Computed values

amorphous InGaZnO4, Ga atom (bonded to 4 O; 3.38 Å from the defect) at an O vacancy holding one H (charge -1; as H on metal; the missing O was bonded to 1 In, 2 Ga and 1 Zn; nearest metals Ga at 2.0 Å, Zn at 2.0 Å, Ga at 2.2 Å, In at 2.4 Å and Zn at 3.3 Å) | r2SCAN meta-GGA (remark: not checked against measurements; a learned potential made the glass; it may ionize in a larger cell; metals trap two of the electrons, and in HSE06 such forms are almost never as stable as charge +1; without the cell's charged background, about 0.2 eV higher per unit of positive charge; with the core hole its sign may differ) | Ga 1s binding energy shift without final-state effects, relative to the Ga average in the defect-free film -0.21 eV | Ga 1s BE shift (initial state only, same atom, defective minus pristine) -0.07 eV